compound, system, functional, remark, charge-state transition level (1+/1-) under the CBM [eV]
"nitrogen-on-oxygen substitutional defect in InGaZnO4 (amorphous, 3 K/ps cooling)", "O site, original bond lengths Ga–O 1.88 Å, Zn–O 2.02 and 2.10 Å, In–O 2.29 Å", r²SCAN, "a learned potential made the glass; not checked against measurements, and a related check on crystals missed; the RPA puts such levels lower in energy; one site in one model; includes a lasting rearrangement of the glass", 0.30